Simulation summary

Formula & Space group & Case & Theory & Remark & Result \\
\hline
L12-ordered PtFe3 & - & Bi_{Pt} defect, 1 in 8 & GGA-PBEsol & - & lattice constant a 3.689 Å; mean distance from the doped site to its 12 nearest neighbours 2.675 Å; change in volume per atom 1.319 % \\
CoCaSb2 & P4/nmm, no. 129 & - & PET-OMat-S (machine-learned potential) & - & energy of formation -0.5 eV per atom \\
Y5RhAu4 & P4/mmm & - & r²SCAN & - & lattice constant a 3.554 Å; lattice constant c 17.76 Å; density 9.887 g/cm³; mean distance to the nearest neighbour 3.066 Å; shortest distance between two atoms 3.010 Å \\
TiHfGe2O8 & Imm2, no. 44 & neutral V_{O} defect (site 1 of 4), 24-atom cell, from the pure elements & HSE06 & - & defect formation energy 4.7 eV \\
SnTaTiTe6 & P1, no. 1 & - & rVV10 & - & density of states within about 0.4 eV of the Fermi level 0.505 states/eV per atom \\
Ir2Ru2La2AsP3 & C2, no. 5 & - & HISS & - & theoretical band gap 0.0 eV \\
Cu3Pd3Pt(0001) surface & R-3, no. 148 & 8.7 Å film & r²SCAN & - & theoretical band gap 0.0 eV \\
Ga5InSr3Ba2 & P-6m2, no. 187 & Y_{Sr} defect (14-fold site), 1 in 12 & GGA-PBEsol & - & substitution energy 0.0 eV \\
InMgSrBa & F-43m, no. 216 & Ag_{Mg} defect, 1 in 8 & r²SCAN & - & density of states within about 0.4 eV of the Fermi level 0.750 states/eV per atom \\
PtSbSe(11-20) surface & P3m1, no. 156 & 15.5 Å film & r²SCAN+SOC & - & theoretical band gap 0.0 eV \\
MnLi2I5 & Cm, no. 8 & neutral V_{I} defect (site 1 of 4), 32-atom cell & GGA-PBEsol & - & net spin moment of the cell 17 μB; largest spin moment on one atom 4.016 μB \\
Ti2CrCo & P4/mmm & (110) surface, 8.4 Å film & r²SCAN & - & net moment 0.6 μB per atom \\
Nb2Ti3(001) surface & I4/mmm, no. 139 & 7.3 Å film & WC & - & theoretical band gap 0.0 eV \\
Hf6NS & P-31c, no. 163 & neutral V_{S} defect, 32-atom cell, from the pure elements & HSE06 & doubtful: it includes the strain energy of another functional's geometry & defect formation energy 3.3 eV \\
ZrTi5NbN7 & Cm & O substituting for N (site 1 of 7), 1 in 21 & r²SCAN & - & density of states within about 0.4 eV of the Fermi level 0.412 states/eV per atom \\
SrAs2S4 & P1, no. 1 & - & TM & - & volume 25 Å³ per atom \\
PbCaSr2Se4 & P2/m, no. 10 & neutral V_{Sr} defect (site 2 of 2), 32-atom cell & r²SCAN & - & mean outward shift of the defect site's first shell of neighbours 0.114 Å; largest shift of a host atom 0.126 Å \\
MgPd4Sn2 & R-3m & Cu substituting for Pd (5-fold site), 1 in 16 & r²SCAN & - & density of states within about 0.4 eV of the Fermi level 0.418 states/eV per atom \\
V2Pd3S8 & - & P_{S} defect (3-fold site) in a sheet, 12.5% P & GGA-PBEsol & doubtful & work function 6.4 eV \\
InZnY2 & P4/mmm, no. 123 & - & LDA (VWN) & - & density of states within about 0.2 eV of the Fermi level 0.767 states/eV per atom; mean Fermi velocity 3.139 10⁵ m/s \\
Zn2Ca3Si4(010) surface & C2/m, no. 12 & 8.2 Å film & SOGGA & - & density of states within about 0.2 eV of the Fermi level 0.400 states/eV per atom \\
VMoB2 & Pmc21 & - & LDA & doubtful: it includes the strain energy of another functional's geometry & energy of mixing from VB and MoB in the Pnma structure -22.34 meV/atom \\
CsPbI3 & Cmcm & (110) surface, 9.0 Å film & PET-OMat-S (machine-learned potential) & - & surface energy 0.1 J/m² \\
Gd3AlO6 & Cmc21 & neutral Al vacancy, 40-atom cell & HSE06 & doubtful & theoretical widest gap near the Fermi level 3.572 eV; theoretical gap between filled and empty levels 0.155 eV; net spin moment of the cell 81 μB; largest spin moment on one atom 6.929 μB \\